| Formula | System | Method | Remark | Zero-point energy [eV] |
|---|---|---|---|---|
| gaseous Fe(CO)3(CNMe)⁺ | doublet, cation of: tricarbonyl(methyl isocyanide)iron | ωB97X-D3(BJ) | a ground state's spin is unsure | 2.003 |
| gaseous HfCl(OMe)2 | name: chlorodimethoxohafnium | ωB97X-D3(BJ) | - | 2.291 |